First-principles data

cubic NaCl (100)/cubic CaS (100) heterojunction by r2SCAN+rVV10 with HSE06 band edges => valence offset (film less substrate) -2.65 eV, conduction offset (film less substrate) 0.637 eV
tetragonal InGaP2 (100) [zincblende (110)]/cubic InP (110) heterojunction by r2SCAN+rVV10 with HSE06 band edges => valence offset (film less substrate) 0.00125 eV, conduction offset (film less substrate) 0.400 eV
Fm-3m LiCl(100) on P-3m1 CaMg2As2(0001) by r2SCAN+rVV10 with HSE06 band edges => valence offset (film less substrate) -4.17 eV, conduction offset (film less substrate) 1.88 eV
cubic CdSe (110)/tetragonal LaOBr (001) heterojunction by r2SCAN+rVV10 with HSE06 band edges => valence offset (film less substrate) 1.65 eV, conduction offset (film less substrate) -1.98 eV
R-3m RbNdO2(0001) on Pnma SnSe(100) by r2SCAN+rVV10 with HSE06 band edges (remark: 4f levels left out) => valence offset (film less substrate) 0.364 eV, conduction offset (film less substrate) 4.17 eV
I4/mmm Ca2ZnN2(110) on P-6m2 GaSe(0001) by r2SCAN+rVV10 with HSE06 band edges => valence offset (film less substrate) 1.10 eV, conduction offset (film less substrate) 0.922 eV
cubic NaF (100)/tetragonal KrF2 (112) heterojunction by r2SCAN+rVV10 with HSE06 band edges => valence offset (film less substrate) 1.77 eV, conduction offset (film less substrate) 5.96 eV
Fm-3m RbCl(110) on Pmn21 AgCd2GaS4(100) by r2SCAN+rVV10 with HSE06 band edges => valence offset (film less substrate) -2.54 eV, conduction offset (film less substrate) 1.53 eV
trirutile ZnSb2O6 (100)/TiO2 (100) [P4_2/mnm] heterojunction by r2SCAN+rVV10 with HSE06 band edges => valence offset (film less substrate) -0.604 eV, conduction offset (film less substrate) -1.17 eV
cubic Y2O3 (110)/cubic Bi4Si3O12 (110) heterojunction by r2SCAN+rVV10 with HSE06 band edges => valence offset (film less substrate) 0.126 eV, conduction offset (film less substrate) 0.969 eV
palmierite-type Ba3P2O8 (0001)/tetragonal BaTiO3 (100) heterojunction by r2SCAN+rVV10 with HSE06 band edges => valence offset (film less substrate) -0.759 eV, conduction offset (film less substrate) 3.01 eV
4H SiC (11-20)/hexagonal AlN (11-20) heterojunction by r2SCAN+rVV10 with HSE06 band edges => valence offset (film less substrate) 2.00 eV, conduction offset (film less substrate) -0.502 eV
F-43m ZnSe(100) on R-3m CaCN2(01-12) by r2SCAN+rVV10 with HSE06 band edges => valence offset (film less substrate) 1.22 eV, conduction offset (film less substrate) -1.29 eV
P4/nmm LaOCl(001) on R-3m KErS2(10-14) by r2SCAN+rVV10 with HSE06 band edges (remark: 4f levels left out) => valence offset (film less substrate) -1.88 eV, conduction offset (film less substrate) 0.519 eV
tetragonal CaMoO4 (001)/triclinic HfZrO4 (001) [baddeleyite (001)] heterojunction by r2SCAN+rVV10 with HSE06 band edges => valence offset (film less substrate) -0.583 eV, conduction offset (film less substrate) -1.13 eV
cubic CdF2 (111)/trigonal La2O3 (0001) heterojunction by r2SCAN+rVV10 with HSE06 band edges => valence offset (film less substrate) -1.71 eV, conduction offset (film less substrate) -1.76 eV
B1 KF (100)/orthorhombic CaCl2 (010) heterojunction by r2SCAN+rVV10 with HSE06 band edges => valence offset (film less substrate) -0.0737 eV, conduction offset (film less substrate) 1.28 eV
cubic KBr (100)/ε-GaSe (0001) heterojunction by r2SCAN+rVV10 with HSE06 band edges => valence offset (film less substrate) -1.23 eV, conduction offset (film less substrate) 2.51 eV
F-43m GaAs(110) on P-4m2 AlGaAs2(100) [zincblende (110)] by r2SCAN+rVV10 with HSE06 band edges => valence offset (film less substrate) 0.302 eV, conduction offset (film less substrate) -0.142 eV; vs measured: the interface of GaAs with Ga0.5Al0.5As: valence band offset 210 meV, or 0.21 eV (in size, deduced from two-dimensional hole gas at modulation-doped heterojunction)
Fm-3m LiH(100) on Amm2 BaTiO3(100) by r2SCAN+rVV10 with HSE06 band edges => valence offset (film less substrate) 1.89 eV, conduction offset (film less substrate) 2.33 eV
cubic SrCl2 (111)/rhombohedral Al2O3 (0001) heterojunction by r2SCAN+rVV10 with HSE06 band edges => valence offset (film less substrate) -1.19 eV, conduction offset (film less substrate) -2.74 eV
cubic K2PdCl6 (111)/hexagonal ZnO (0001)A heterojunction by r2SCAN+rVV10 with HSE06 band edges => valence offset (film less substrate) -0.905 eV, conduction offset (film less substrate) -1.29 eV
hexagonal K3Sb (0001)/cubic KMnF3 (111) heterojunction by r2SCAN+rVV10 with HSE06 band edges => valence offset (film less substrate) 2.46 eV, conduction offset (film less substrate) -1.74 eV
corundum-type Mg4Nb2O9 (0001)/SiO2 (101) [I-42d] heterojunction by r2SCAN+rVV10 with HSE06 band edges => valence offset (film less substrate) 1.16 eV, conduction offset (film less substrate) -1.42 eV
stannite-type Ag2ZnSnS4 (110)/monoclinic SrNb2O6 (011) heterojunction by r2SCAN+rVV10 with HSE06 band edges => valence offset (film less substrate) 2.19 eV, conduction offset (film less substrate) -0.997 eV
cubic Mg2Si (111)/cubic BaF2 (111) heterojunction by r2SCAN+rVV10 with HSE06 band edges => valence offset (film less substrate) 7.28 eV, conduction offset (film less substrate) -1.02 eV
cubic ZnTe (110)/cubic RbH (110) heterojunction, coincidence cell 3 by r2SCAN+rVV10 with HSE06 band edges => valence offset (film less substrate) 1.93 eV, conduction offset (film less substrate) 0.0639 eV
cubic BaZrO3 (110)/t-HfO2 (100) heterojunction by r2SCAN+rVV10 with HSE06 band edges => valence offset (film less substrate) 0.140 eV, conduction offset (film less substrate) -1.49 eV
hexagonal CdS (11-20)/triclinic Ca2V2O7 (100) heterojunction, coincidence cell 2 by r2SCAN+rVV10 with HSE06 band edges => valence offset (film less substrate) 1.98 eV, conduction offset (film less substrate) -0.335 eV
orthorhombic YF3 (010)/zircon-type HfSiO4 (101) heterojunction by r2SCAN+rVV10 with HSE06 band edges => valence offset (film less substrate) -3.31 eV, conduction offset (film less substrate) -0.290 eV
scheelite-type CaWO4 (001)/cubic LiCl (100) heterojunction by r2SCAN+rVV10 with HSE06 band edges => valence offset (film less substrate) -0.805 eV, conduction offset (film less substrate) -3.12 eV
hexagonal ZnO (11-20)/orthorhombic Sb2S3 (100) heterojunction by r2SCAN+rVV10 with HSE06 band edges => valence offset (film less substrate) -1.37 eV, conduction offset (film less substrate) -0.632 eV